Crystal & Symmetry & Theory & Result \\
\hline
LuPaO$_{4}$ & No. 12 & SCAN & magnetization M 0.00 μ_B/atom \\
TiV$_{4}$O$_{12}$ & No. 148 & r²SCAN & total (electronic + ionic) dielectric constant ε$_{0}$ for screening of a point charge 25.5 \\